Relaxed structures from a DFT study of Pd on Mo's site at the ⟨100⟩ edge dislocation in Mo (Im-3m)

They can include metastable forms and reference structures, such as a clean host or a free molecule. Learned potentials proposed many of the starting structures, and made any amorphous part.

The defect in the dipole's cell (Mo587Pd), relaxed in PBEsol with the first 380 atoms held:
588
Lattice="33.1361 0 0 0.0801 30.9729 2.2131 0 0 8.8525" pbc="T T T"
Mo 2.434 0.115 2.214
Mo 15.677 0.063 2.215
Mo 5.752 0.269 2.214
Mo 12.323 0.321 2.215
Mo 9.05 0.395 2.215
Mo 17.471 2.063 2.214
Mo 3.99 2.324 2.214
Mo 14.122 2.3 2.215
Mo 7.349 2.524 2.214
Mo 10.694 2.629 2.215
Mo 15.973 4.303 2.215
Mo 5.458 4.538 2.214
Mo 12.685 4.525 2.216
Mo 8.857 4.796 2.215
Mo 11.289 6.626 2.218
Mo 14.548 6.554 2.215
Mo 6.757 6.777 2.215
Mo 13.34 8.846 2.216
Mo 7.712 9.121 2.216
Mo 10.466 9.086 2.216
Mo 14.979 11.032 2.215
Mo 12.019 11.245 2.215
Mo 6.087 11.284 2.215
Mo 9.059 11.44 2.216
Mo 16.539 13.212 2.215
Mo 13.554 13.409 2.215
Mo 4.524 13.46 2.214
Mo 7.526 13.598 2.215
Mo 10.556 13.59 2.215
Mo 18.055 15.391 2.215
Mo 2.993 15.645 2.214
Mo 15.066 15.583 2.214
Mo 6.005 15.781 2.215
Mo 9.036 15.83 2.215
Mo 12.066 15.757 2.214
Mo 19.566 17.566 2.213
Mo 1.456 17.835 2.215
Mo 16.581 17.763 2.214
Mo 13.58 17.935 2.214
Mo 4.477 17.969 2.215
Mo 10.555 18.044 2.214
Mo 7.514 18.054 2.215
Mo 24.062 19.534 2.213
Mo 21.101 19.73 2.213
Mo 27.034 19.691 2.214
Mo 18.141 19.942 2.214
Mo 30.007 19.87 2.215
Mo 33.016 20.023 2.215
Mo 15.141 20.119 2.214
Mo 2.918 20.157 2.215
Mo 12.102 20.246 2.214
Mo 5.977 20.26 2.215
Mo 9.043 20.297 2.214
Mo 22.655 21.888 2.212
Mo 25.409 21.853 2.213
Mo 28.334 22.049 2.214
Mo 19.781 22.128 2.212
Mo 31.36 22.201 2.214
Mo 1.3 22.333 2.214
Mo 16.776 22.287 2.213
Mo 4.4 22.446 2.214
Mo 13.705 22.431 2.213
Mo 7.506 22.517 2.214
Mo 10.61 22.515 2.213
Mo 26.363 24.197 2.214
Mo 21.832 24.349 2.211
Mo 18.573 24.421 2.213
Mo 29.548 24.352 2.214
Mo 32.73 24.48 2.214
Mo 2.761 24.602 2.214
Mo 15.397 24.58 2.213
Mo 5.925 24.702 2.214
Mo 9.081 24.747 2.214
Mo 12.236 24.702 2.214
Mo 24.264 26.178 2.214
Mo 20.435 26.449 2.213
Mo 27.663 26.436 2.214
Mo 30.955 26.588 2.214
Mo 1.064 26.721 2.214
Mo 17.148 26.671 2.214
Mo 4.29 26.847 2.214
Mo 13.915 26.841 2.214
Mo 7.504 26.938 2.214
Mo 10.705 26.945 2.214
Mo 22.427 28.345 2.214
Mo 25.771 28.451 2.214
Mo 29.13 28.65 2.214
Mo 18.998 28.674 2.214
Mo 32.45 28.802 2.214
Mo 2.599 28.945 2.214
Mo 15.65 28.911 2.214
Mo 5.874 29.08 2.214
Mo 12.366 29.101 2.214
Mo 9.124 29.161 2.214
Mo 20.797 30.653 2.214
Mo 17.444 30.911 2.214
Mo 4.091 0.192 4.427
Mo 13.983 0.196 4.428
Mo 7.407 0.346 4.428
Mo 10.68 0.395 4.428
Mo 15.801 2.174 4.428
Mo 5.661 2.414 4.427
Mo 12.339 2.514 4.428
Mo 9 2.595 4.428
Mo 14.342 4.405 4.428
Mo 7.144 4.661 4.428
Mo 10.455 4.899 4.429
Mo 16.128 6.475 4.428
Mo 12.932 6.615 4.43
Mo 5.148 6.69 4.428
Mo 8.415 6.878 4.427
Mo 14.824 8.769 4.429
Mo 11.86 8.926 4.429
Mo 6.259 9.002 4.428
Mo 9.098 9.301 4.43
Mo 16.474 10.94 4.428
Mo 13.495 11.123 4.428
Mo 4.602 11.191 4.428
Mo 7.555 11.398 4.428
Mo 10.557 11.389 4.429
Mo 15.046 13.31 4.428
Mo 6.022 13.54 4.428
Mo 12.062 13.508 4.428
Mo 9.043 13.622 4.428
Mo 16.56 15.487 4.427
Mo 4.498 15.715 4.428
Mo 13.567 15.676 4.427
Mo 7.518 15.821 4.428
Mo 10.553 15.811 4.428
Mo 21.059 17.467 4.427
Mo 18.075 17.664 4.427
Mo 33.089 17.759 4.428
Mo 2.965 17.906 4.428
Mo 15.084 17.856 4.427
Mo 5.994 18.022 4.428
Mo 12.071 18.002 4.427
Mo 9.035 18.062 4.428
Mo 22.563 19.585 4.426
Mo 25.565 19.577 4.427
Mo 28.519 19.783 4.427
Mo 19.626 19.851 4.427
Mo 31.508 19.949 4.428
Mo 16.647 20.034 4.427
Mo 1.396 20.094 4.428
Mo 4.446 20.214 4.428
Mo 13.624 20.189 4.427
Mo 7.51 20.289 4.427
Mo 10.575 20.283 4.427
Mo 24.022 21.673 4.425
Mo 21.261 22.048 4.425
Mo 26.861 21.973 4.427
Mo 29.839 22.131 4.427
Mo 18.297 22.206 4.426
Mo 32.895 22.269 4.428
Mo 2.85 22.392 4.428
Mo 15.249 22.365 4.427
Mo 5.954 22.488 4.427
Mo 9.06 22.527 4.427
Mo 12.161 22.481 4.427
Mo 24.705 24.096 4.428
Mo 27.972 24.284 4.427
Mo 20.189 24.36 4.425
Mo 31.15 24.417 4.427
Mo 1.182 24.542 4.427
Mo 16.993 24.499 4.427
Mo 13.82 24.648 4.426
Mo 4.346 24.657 4.427
Mo 7.506 24.734 4.427
Mo 10.661 24.736 4.427
Mo 22.665 26.076 4.426
Mo 25.977 26.314 4.427
Mo 29.329 26.518 4.427
Mo 18.779 26.569 4.427
Mo 32.583 26.655 4.427
Mo 2.68 26.786 4.427
Mo 15.537 26.76 4.427
Mo 5.898 26.898 4.427
Mo 12.31 26.905 4.427
Mo 9.107 26.956 4.427
Mo 24.12 28.38 4.427
Mo 20.781 28.46 4.426
Mo 27.459 28.56 4.428
Mo 30.798 28.727 4.428
Mo 17.319 28.801 4.427
Mo 0.96 28.874 4.427
Mo 4.24 29.016 4.427
Mo 14.005 29.014 4.428
Mo 7.503 29.132 4.427
Mo 10.745 29.151 4.428
Mo 19.138 30.778 4.427
Mo 2.434 0.115 6.641
Mo 15.677 0.063 6.641
Mo 5.753 0.269 6.64
Mo 12.323 0.321 6.641
Mo 9.05 0.395 6.641
Mo 17.471 2.063 6.641
Mo 3.99 2.324 6.64
Mo 14.122 2.3 6.641
Mo 7.349 2.524 6.641
Mo 10.694 2.629 6.641
Mo 15.973 4.303 6.641
Mo 5.458 4.538 6.64
Mo 12.685 4.525 6.642
Mo 8.857 4.797 6.641
Mo 11.289 6.626 6.643
Mo 14.548 6.554 6.642
Mo 6.757 6.777 6.641
Mo 13.34 8.846 6.643
Mo 7.712 9.121 6.642
Mo 10.466 9.086 6.643
Mo 14.979 11.032 6.641
Mo 12.019 11.245 6.641
Mo 6.087 11.284 6.641
Mo 9.059 11.44 6.642
Mo 16.539 13.212 6.641
Mo 13.554 13.409 6.641
Mo 4.524 13.46 6.64
Mo 7.526 13.598 6.641
Mo 10.556 13.59 6.641
Mo 18.055 15.391 6.641
Mo 2.993 15.645 6.641
Mo 15.066 15.583 6.64
Mo 6.005 15.781 6.641
Mo 9.036 15.83 6.641
Mo 12.066 15.757 6.641
Mo 19.566 17.566 6.64
Mo 1.456 17.835 6.641
Mo 16.581 17.763 6.64
Mo 13.58 17.935 6.64
Mo 4.477 17.969 6.641
Mo 10.555 18.044 6.64
Mo 7.514 18.054 6.641
Mo 24.062 19.534 6.639
Mo 21.101 19.73 6.64
Mo 27.034 19.691 6.64
Mo 18.141 19.942 6.64
Mo 30.007 19.87 6.641
Mo 33.016 20.023 6.641
Mo 15.141 20.119 6.64
Mo 2.918 20.157 6.641
Mo 12.102 20.246 6.64
Mo 5.977 20.26 6.641
Mo 9.043 20.297 6.64
Mo 22.655 21.888 6.638
Mo 25.409 21.853 6.639
Mo 28.334 22.049 6.641
Mo 19.781 22.128 6.638
Mo 31.36 22.201 6.641
Mo 1.3 22.333 6.641
Mo 16.776 22.287 6.639
Mo 4.4 22.446 6.641
Mo 13.705 22.431 6.64
Mo 7.506 22.517 6.64
Mo 10.61 22.515 6.64
Mo 26.363 24.197 6.64
Mo 21.832 24.348 6.638
Mo 18.573 24.421 6.639
Mo 29.548 24.352 6.64
Mo 32.73 24.48 6.64
Mo 2.761 24.602 6.641
Mo 15.397 24.58 6.64
Mo 5.925 24.702 6.64
Mo 9.081 24.747 6.64
Mo 12.236 24.702 6.64
Mo 24.264 26.178 6.64
Mo 20.435 26.449 6.639
Mo 27.662 26.436 6.641
Mo 30.955 26.588 6.64
Mo 1.064 26.721 6.64
Mo 17.148 26.671 6.64
Mo 4.29 26.847 6.64
Mo 13.915 26.841 6.64
Mo 7.504 26.938 6.64
Mo 10.705 26.945 6.64
Mo 22.427 28.345 6.64
Mo 25.771 28.451 6.64
Mo 29.13 28.65 6.641
Mo 18.998 28.674 6.64
Mo 32.45 28.802 6.641
Mo 2.599 28.945 6.64
Mo 15.65 28.911 6.64
Mo 5.874 29.08 6.64
Mo 12.366 29.101 6.641
Mo 9.124 29.161 6.64
Mo 20.797 30.653 6.64
Mo 17.444 30.911 6.64
Mo 4.091 0.192 8.854
Mo 13.983 0.196 8.854
Mo 7.407 0.346 8.854
Mo 10.68 0.395 8.855
Mo 15.801 2.174 8.855
Mo 5.661 2.414 8.854
Mo 12.339 2.514 8.855
Mo 9 2.595 8.855
Mo 14.341 4.405 8.855
Mo 7.144 4.661 8.855
Mo 10.456 4.897 8.856
Mo 16.128 6.475 8.855
Mo 12.932 6.615 8.857
Mo 5.148 6.69 8.855
Mo 8.415 6.878 8.854
Mo 14.824 8.769 8.856
Mo 11.86 8.926 8.856
Mo 6.259 9.002 8.855
Mo 9.098 9.301 8.856
Mo 16.474 10.94 8.855
Mo 13.495 11.123 8.855
Mo 4.602 11.192 8.854
Mo 7.555 11.398 8.854
Mo 10.557 11.389 8.855
Mo 15.046 13.31 8.855
Mo 6.022 13.54 8.855
Mo 12.062 13.508 8.855
Mo 9.043 13.622 8.855
Mo 16.56 15.487 8.854
Mo 4.498 15.715 8.855
Mo 13.567 15.676 8.854
Mo 7.518 15.821 8.855
Mo 10.553 15.811 8.854
Mo 21.059 17.467 8.853
Mo 18.075 17.664 8.854
Mo 33.089 17.759 8.855
Mo 2.965 17.906 8.854
Mo 15.084 17.856 8.854
Mo 5.994 18.022 8.855
Mo 12.071 18.002 8.854
Mo 9.035 18.062 8.854
Mo 22.563 19.585 8.853
Mo 25.565 19.577 8.854
Mo 28.519 19.783 8.854
Mo 19.626 19.851 8.853
Mo 31.508 19.949 8.854
Mo 16.647 20.034 8.854
Mo 1.396 20.094 8.855
Mo 4.446 20.214 8.854
Mo 13.624 20.189 8.854
Mo 7.51 20.289 8.854
Mo 10.575 20.283 8.854
Mo 24.022 21.673 8.852
Mo 21.261 22.048 8.852
Mo 26.862 21.973 8.853
Mo 29.839 22.131 8.854
Mo 18.297 22.206 8.853
Mo 32.895 22.269 8.854
Mo 2.85 22.392 8.854
Mo 15.249 22.365 8.853
Mo 5.954 22.488 8.854
Mo 9.06 22.527 8.854
Mo 12.161 22.481 8.854
Mo 24.705 24.096 8.854
Mo 27.972 24.284 8.854
Mo 20.189 24.36 8.852
Mo 31.15 24.417 8.854
Mo 1.182 24.542 8.854
Mo 16.992 24.499 8.854
Mo 13.82 24.648 8.853
Mo 4.346 24.657 8.854
Mo 7.506 24.734 8.854
Mo 10.661 24.736 8.853
Mo 22.666 26.076 8.853
Mo 25.977 26.314 8.854
Mo 29.329 26.518 8.854
Mo 18.779 26.569 8.853
Mo 32.583 26.655 8.854
Mo 2.68 26.786 8.854
Mo 15.537 26.76 8.854
Mo 5.898 26.898 8.854
Mo 12.31 26.905 8.854
Mo 9.107 26.956 8.854
Mo 24.121 28.38 8.854
Mo 20.781 28.46 8.853
Mo 27.459 28.56 8.855
Mo 30.798 28.727 8.854
Mo 17.319 28.801 8.854
Mo 0.96 28.874 8.854
Mo 4.24 29.016 8.854
Mo 14.005 29.014 8.854
Mo 7.503 29.132 8.854
Mo 10.745 29.151 8.854
Mo 19.138 30.778 8.854
Mo 23.997 1.814 2.215
Mo 20.754 1.872 2.214
Mo 27.246 1.897 2.212
Mo 30.522 2.028 2.214
Mo 0.672 2.171 2.214
Mo 22.417 4.031 2.215
Mo 25.618 4.035 2.212
Mo 19.206 4.133 2.216
Mo 28.829 4.126 2.212
Mo 32.055 4.255 2.214
Mo 2.166 4.386 2.215
Mo 24.039 6.227 2.217
Mo 20.885 6.273 2.217
Mo 17.724 6.395 2.215
Mo 30.361 6.372 2.215
Mo 0.391 6.495 2.216
Mo 3.572 6.623 2.214
Mo 19.416 8.543 2.217
Mo 22.511 8.46 2.221
Mo 25.591 8.458 2.169
Mo 28.745 8.527 2.17
Mo 31.82 8.642 2.219
Mo 16.345 8.687 2.217
Mo 1.76 8.773 2.215
Mo 4.787 8.926 2.215
Mo 21.019 10.728 2.218
Mo 24.08 10.679 2.215
Mo 27.143 10.684 2.244
Mo 30.2 10.819 2.215
Mo 17.981 10.855 2.215
Mo 0.103 10.951 2.216
Mo 3.113 11.104 2.214
Mo 22.568 12.928 2.215
Mo 25.61 12.922 2.213
Mo 19.541 13.039 2.215
Mo 28.642 13.006 2.213
Mo 31.662 13.137 2.214
Mo 1.531 13.295 2.214
Mo 24.084 15.144 2.215
Mo 21.054 15.218 2.214
Mo 27.115 15.193 2.212
Mo 30.128 15.33 2.216
Mo 33.129 15.487 2.215
Mo 22.564 17.385 2.213
Mo 25.594 17.376 2.214
Mo 28.596 17.515 2.215
Mo 31.589 17.68 2.214
Mo 24.072 30.581 2.214
Mo 27.368 30.706 2.215
Mo 30.685 30.859 2.214
Mo 27.197 6.307 2.253
Mo 0.777 0.038 4.427
Mo 22.374 1.822 4.428
Mo 25.619 1.845 4.428
Mo 19.114 1.961 4.427
Mo 28.879 1.96 4.428
Mo 32.163 2.098 4.428
Mo 2.324 2.247 4.427
Mo 24.005 4.006 4.429
Mo 20.812 4.068 4.428
Mo 27.222 4.075 4.429
Mo 17.584 4.215 4.428
Mo 30.45 4.176 4.428
Mo 0.537 4.318 4.428
Mo 3.79 4.457 4.427
Mo 22.46 6.239 4.429
Mo 25.585 6.197 4.429
Mo 19.302 6.327 4.429
Mo 28.812 6.271 4.429
Mo 31.94 6.432 4.428
Mo 1.97 6.558 4.428
Mo 20.981 8.493 4.429
Mo 24.121 8.451 4.429
Pd 27.168 8.467 4.428
Mo 17.878 8.609 4.429
Mo 30.212 8.582 4.428
Mo 0.204 8.705 4.428
Mo 3.275 8.845 4.428
Mo 22.548 10.693 4.429
Mo 25.591 10.728 4.428
Mo 19.497 10.784 4.429
Mo 28.69 10.798 4.428
Mo 31.721 10.882 4.428
Mo 1.612 11.024 4.428
Mo 24.08 12.924 4.428
Mo 21.049 12.973 4.428
Mo 27.128 12.959 4.428
Mo 18.037 13.116 4.428
Mo 30.162 13.081 4.428
Mo 0.032 13.216 4.427
Mo 3.027 13.376 4.427
Mo 22.566 15.166 4.428
Mo 25.603 15.152 4.427
Mo 19.552 15.298 4.428
Mo 28.621 15.258 4.428
Mo 31.629 15.409 4.428
Mo 1.493 15.567 4.427
Mo 24.077 17.353 4.427
Mo 27.098 17.434 4.427
Mo 30.093 17.596 4.429
Mo 22.441 30.578 4.427
Mo 25.714 30.628 4.428
Mo 29.029 30.782 4.428
Mo 32.343 30.935 4.427
Mo 23.997 1.814 6.641
Mo 20.754 1.872 6.641
Mo 27.247 1.898 6.644
Mo 30.522 2.029 6.642
Mo 0.672 2.171 6.641
Mo 22.417 4.031 6.642
Mo 25.618 4.035 6.645
Mo 19.207 4.133 6.641
Mo 28.829 4.126 6.645
Mo 32.055 4.255 6.642
Mo 2.166 4.386 6.64
Mo 24.038 6.227 6.642
Mo 20.885 6.273 6.64
Mo 27.197 6.306 6.605
Mo 17.724 6.395 6.642
Mo 30.361 6.372 6.641
Mo 0.39 6.494 6.64
Mo 3.572 6.622 6.641
Mo 19.416 8.543 6.641
Mo 22.511 8.46 6.638
Mo 31.82 8.642 6.637
Mo 16.345 8.687 6.641
Mo 1.76 8.773 6.64
Mo 4.787 8.926 6.639
Mo 21.019 10.728 6.64
Mo 24.08 10.679 6.642
Mo 27.143 10.684 6.613
Mo 30.2 10.819 6.642
Mo 17.981 10.855 6.642
Mo 0.103 10.951 6.639
Mo 3.112 11.104 6.641
Mo 22.568 12.928 6.641
Mo 25.609 12.922 6.643
Mo 19.541 13.039 6.641
Mo 28.641 13.007 6.642
Mo 31.662 13.137 6.641
Mo 1.531 13.295 6.64
Mo 24.084 15.144 6.64
Mo 21.054 15.218 6.641
Mo 27.115 15.193 6.643
Mo 30.128 15.33 6.64
Mo 33.129 15.487 6.641
Mo 22.565 17.385 6.641
Mo 25.594 17.376 6.64
Mo 28.596 17.515 6.641
Mo 31.589 17.68 6.642
Mo 24.07 30.579 6.641
Mo 27.368 30.706 6.641
Mo 30.687 30.857 6.641
Mo 25.592 8.458 6.689
Mo 28.745 8.527 6.689
Mo 0.778 0.038 8.854
Mo 22.375 1.823 8.854
Mo 25.617 1.842 8.854
Mo 19.115 1.961 8.854
Mo 28.88 1.958 8.854
Mo 32.162 2.1 8.854
Mo 2.323 2.247 8.853
Mo 24.015 4.018 8.855
Mo 20.811 4.069 8.854
Mo 27.222 4.099 8.855
Mo 17.583 4.214 8.854
Mo 30.439 4.188 8.854
Mo 0.538 4.319 8.854
Mo 3.792 4.457 8.854
Mo 22.464 6.24 8.856
Mo 25.619 6.237 8.855
Mo 19.302 6.326 8.855
Mo 28.771 6.311 8.855
Mo 31.934 6.434 8.855
Mo 1.969 6.558 8.854
Mo 24.046 8.447 8.856
Mo 20.959 8.493 8.855
Mo 27.167 8.486 8.855
Mo 17.873 8.609 8.855
Mo 30.286 8.583 8.854
Mo 0.226 8.706 8.854
Mo 3.28 8.844 8.854
Mo 22.55 10.69 8.855
Mo 25.614 10.691 8.855
Mo 19.498 10.786 8.855
Mo 28.672 10.764 8.854
Mo 31.721 10.879 8.854
Mo 1.611 11.026 8.854
Mo 24.086 12.913 8.854
Mo 27.127 12.934 8.854
Mo 21.05 12.972 8.854
Mo 18.036 13.118 8.855
Mo 30.155 13.069 8.854
Mo 33.166 13.215 8.854
Mo 3.027 13.378 8.853
Mo 22.567 15.164 8.854
Mo 25.604 15.153 8.854
Mo 19.553 15.299 8.854
Mo 28.622 15.26 8.854
Mo 31.628 15.408 8.854
Mo 1.492 15.567 8.854
Mo 24.078 17.351 8.853
Mo 27.098 17.434 8.853
Mo 30.092 17.595 8.855
Mo 22.441 30.578 8.854
Mo 25.714 30.628 8.853
Mo 29.029 30.782 8.854
Mo 32.343 30.935 8.855

The defect in the perfect supercell (Mo251Pd), relaxed in PBEsol with the first 46 atoms held:
252
Lattice="21.9088 0 0 10.9544 19.9182 0 0 0 8.8525" pbc="T T T"
Mo 10.954 2.213 0
Mo 10.954 6.639 0
Mo 6.26 8.853 0
Mo 9.39 8.853 0
Mo 12.519 8.853 0
Mo 17.214 11.066 0
Mo 20.344 11.066 0
Mo 23.474 11.066 0
Mo 21.909 13.279 0
Mo 21.909 17.705 0
Mo 10.954 0 2.213
Mo 10.954 4.426 2.213
Mo 9.39 6.639 2.213
Mo 12.519 6.639 2.213
Mo 7.825 8.853 2.213
Mo 10.954 8.853 2.213
Mo 14.084 8.853 2.213
Mo 18.779 11.066 2.213
Mo 21.909 11.066 2.213
Mo 25.039 11.066 2.213
Mo 20.344 13.279 2.213
Mo 23.474 13.279 2.213
Mo 21.909 15.492 2.213
Mo 10.954 2.213 4.426
Mo 10.954 6.639 4.426
Mo 6.26 8.853 4.426
Mo 9.39 8.853 4.426
Mo 12.519 8.853 4.426
Mo 17.214 11.066 4.426
Mo 20.344 11.066 4.426
Mo 23.474 11.066 4.426
Mo 21.909 13.279 4.426
Mo 21.909 17.705 4.426
Mo 10.954 0 6.639
Mo 10.954 4.426 6.639
Mo 9.39 6.639 6.639
Mo 12.519 6.639 6.639
Mo 7.825 8.853 6.639
Mo 10.954 8.853 6.639
Mo 14.084 8.853 6.639
Mo 18.779 11.066 6.639
Mo 21.909 11.066 6.639
Mo 25.039 11.066 6.639
Mo 20.344 13.279 6.639
Mo 23.474 13.279 6.639
Mo 21.909 15.492 6.639
Mo 3.081 0.001 -0.001
Mo 6.243 0 0
Mo 9.386 0 0.001
Mo 15.666 0 -0.001
Mo 18.828 0 0
Mo 4.697 2.214 0
Mo 7.825 2.213 0
Mo 14.084 2.211 0
Mo 17.213 2.212 0
Mo 1.595 2.256 0.001
Mo 20.314 2.255 0
Mo 3.137 4.438 0
Mo 6.26 4.428 0.001
Mo 9.389 4.426 0
Mo 12.519 4.426 0
Mo 15.649 4.428 -0.001
Mo 18.772 4.438 0
Mo 21.909 4.427 -0.001
Mo 4.696 6.642 0.001
Mo 7.826 6.64 0
Mo 14.083 6.639 -0.001
Mo 17.212 6.641 0
Mo 20.345 6.637 -0.001
Mo 23.472 6.637 0
Mo 15.65 8.852 0
Mo 18.779 8.854 -0.001
Mo 21.909 8.852 0
Mo 25.039 8.853 0
Mo 7.825 11.066 0
Mo 10.954 11.067 0
Mo 14.084 11.065 0
Mo 26.604 11.069 0
Mo 9.392 13.283 -0.001
Mo 12.519 13.283 0
Mo 15.651 13.278 0
Mo 18.78 13.279 0
Mo 25.037 13.279 0
Mo 10.955 15.492 0
Mo 14.092 15.481 0
Mo 17.214 15.491 0
Mo 20.344 15.493 0
Mo 23.474 15.493 0
Mo 29.726 15.482 -0.001
Mo 12.55 17.666 0
Mo 15.65 17.707 -0.001
Mo 18.779 17.707 0
Mo 25.038 17.706 0
Mo 28.167 17.705 0
Mo 31.268 17.662 0
Mo 4.696 0.001 2.208
Mo 7.825 0.001 2.212
Mo 14.084 0 2.213
Mo 17.212 0 2.21
Mo 3.131 2.215 2.213
Mo 6.26 2.213 2.211
Mo 9.389 2.213 2.214
Mo 12.519 2.213 2.213
Mo 15.649 2.214 2.211
Mo 18.778 2.215 2.214
Mo 21.909 2.177 2.176
Mo 4.694 4.426 2.214
Mo 7.824 4.427 2.213
Mo 14.085 4.426 2.212
Mo 17.216 4.424 2.213
Mo 20.346 4.427 2.216
Mo 23.472 4.428 2.216
Mo 6.261 6.641 2.213
Mo 15.648 6.64 2.213
Mo 18.779 6.64 2.212
Mo 21.908 6.638 2.215
Mo 25.039 6.639 2.212
Mo 17.215 8.853 2.214
Mo 20.345 8.852 2.212
Mo 23.474 8.853 2.212
Mo 26.604 8.855 2.214
Mo 6.26 11.065 2.213
Mo 9.39 11.067 2.213
Mo 12.519 11.067 2.213
Mo 15.649 11.065 2.214
Mo 7.825 13.281 2.212
Mo 10.955 13.282 2.216
Mo 14.085 13.28 2.212
Mo 17.215 13.278 2.213
Mo 26.603 13.279 2.213
Mo 9.391 15.492 2.217
Mo 12.517 15.493 2.217
Mo 15.647 15.495 2.213
Mo 18.779 15.493 2.213
Mo 25.039 15.492 2.212
Mo 28.169 15.494 2.213
Mo 10.953 17.742 2.177
Mo 14.085 17.705 2.213
Mo 17.215 17.706 2.212
Mo 20.343 17.705 2.214
Mo 23.474 17.705 2.214
Mo 26.603 17.706 2.211
Mo 29.733 17.704 2.213
Mo 1.591 0.001 2.256
Mo 20.315 0 2.259
Mo 0 0.001 4.426
Mo 3.146 0.001 4.425
Mo 6.261 0 4.426
Mo 9.39 0 4.426
Mo 12.519 0.001 4.426
Mo 15.648 0.001 4.426
Mo 18.763 0 4.427
Mo 1.562 2.217 4.426
Mo 4.691 2.213 4.426
Mo 7.823 2.214 4.427
Mo 14.085 2.213 4.426
Mo 17.219 2.212 4.427
Mo 20.348 2.218 4.425
Mo 3.128 4.427 4.426
Mo 6.259 4.427 4.426
Mo 9.39 4.427 4.426
Mo 12.519 4.426 4.425
Mo 15.649 4.427 4.426
Mo 18.78 4.427 4.426
Mo 21.909 4.406 4.426
Mo 4.695 6.641 4.426
Mo 7.825 6.64 4.426
Mo 14.084 6.639 4.426
Mo 17.215 6.639 4.426
Mo 20.345 6.639 4.426
Mo 23.473 6.641 4.426
Mo 15.65 8.851 4.426
Mo 18.78 8.852 4.426
Mo 21.908 8.853 4.426
Mo 25.038 8.851 4.426
Mo 7.826 11.068 4.426
Mo 10.956 11.066 4.426
Mo 14.084 11.067 4.426
Mo 26.604 11.068 4.426
Mo 9.39 13.279 4.427
Mo 12.519 13.28 4.427
Mo 15.649 13.28 4.426
Mo 18.779 13.279 4.426
Mo 25.038 13.279 4.426
Mo 28.168 13.279 4.426
Mo 10.955 15.514 4.427
Mo 14.083 15.492 4.426
Mo 17.214 15.492 4.426
Mo 20.344 15.492 4.427
Mo 23.473 15.492 4.426
Mo 26.604 15.492 4.426
Mo 29.735 15.492 4.426
Mo 12.515 17.702 4.427
Mo 15.644 17.707 4.426
Mo 18.778 17.706 4.426
Mo 25.04 17.705 4.425
Mo 28.172 17.707 4.426
Mo 31.301 17.702 4.426
Mo 1.595 0.001 6.593
Mo 4.697 0.001 6.642
Mo 7.825 0.001 6.639
Mo 14.083 0 6.64
Mo 17.212 0 6.644
Mo 20.317 0 6.595
Mo 3.131 2.215 6.639
Mo 6.26 2.214 6.641
Mo 9.389 2.213 6.639
Mo 12.52 2.213 6.638
Mo 15.648 2.213 6.64
Mo 18.778 2.214 6.639
Mo 4.694 4.425 6.639
Mo 7.825 4.427 6.64
Mo 14.084 4.426 6.639
Mo 17.216 4.424 6.639
Mo 20.347 4.426 6.635
Mo 23.473 4.428 6.636
Mo 6.26 6.641 6.639
Mo 15.648 6.641 6.639
Mo 18.778 6.639 6.64
Mo 21.909 6.637 6.637
Mo 25.039 6.639 6.64
Mo 17.214 8.853 6.638
Mo 20.345 8.852 6.639
Mo 23.474 8.852 6.64
Mo 26.604 8.855 6.639
Mo 6.26 11.065 6.638
Mo 9.39 11.067 6.64
Mo 12.519 11.067 6.64
Mo 15.649 11.066 6.639
Mo 7.825 13.28 6.64
Mo 10.955 13.282 6.637
Mo 14.085 13.279 6.64
Mo 17.215 13.278 6.639
Mo 26.603 13.278 6.639
Mo 9.391 15.492 6.636
Mo 12.517 15.493 6.636
Mo 15.647 15.494 6.639
Mo 18.778 15.492 6.64
Mo 25.039 15.492 6.639
Mo 28.17 15.494 6.638
Mo 14.085 17.705 6.638
Mo 17.215 17.705 6.641
Mo 20.344 17.705 6.639
Mo 23.474 17.705 6.638
Mo 26.603 17.706 6.641
Mo 29.732 17.704 6.639
Mo 21.91 2.177 6.676
Mo 10.954 17.742 6.676
Pd 21.906 0 8.85
Mo 12.522 0 8.852
Mo 28.168 13.278 8.852
Mo 26.604 15.491 8.852
